Calculated properties

crystal & symmetry & case & theory & CQ(⁶⁹Ga) [MHz] & Voronoi spin population of the atom [electrons] \\
\hline
wurtzite GaN & P63mc & Mn on Ga's site, charge +2, spin 1, about C3v symmetry, nucleus: Ga with 4 N at 1.92 to 2.05 Å, 3.21 Å from the atom with the most spin, mean of 9 alike & PBEsol on HSE06 geometries & 29.1 & 0.010 \\